formula & case & functional & remark & relative energy ΔE of the reactant complex (free gas + empty glass = 0) [eV] \\
\hline
InGaZnO4 glass & reaction Ga-O + H2O → Ga-OH + H-O of one molecule with one Ga-O bond, at one 1.87 Å bond picked as typical, with the attacked Ga bonded to 5 O, and the leaving O to 1 Ga, 2 Zn and 1 In at angles of 103°, 106° and 131° to the bond & r2SCAN+rVV10 & not checked against measurements; a learned potential made the glass; other bonds change too; the search is unsure in glasses with a metal & -0.32 \\